## InGaZnO4 (amorphous, quench rate = 270 K/ps), In atom (with a share of the trapped electrons; neighbours O at 2.09, 2.13 and 2.36 Å; nearest metal In at 2.74 Å; 2.5 Å from the defect) at an O vacancy holding one H (charge -1; as H on metal; the missing O was bonded to 2 In and 2 Zn; nearest metals Zn at 1.9 Å, In at 2.0 Å, In at 2.5 Å, Zn at 2.8 Å and In at 3.5 Å)
r2SCAN ΔSCF results
remark: not checked against measurements; a learned potential made the glass; metals trap two of the electrons, and in HSE06 such forms are almost never as stable as charge +1; includes a lasting rearrangement of the glass; without the cell's charged background, about 0.2 eV higher per unit of positive charge
XPS chemical shift ΔEb of the In 3d level relative to its mean in the defect-free film: -0.05 eV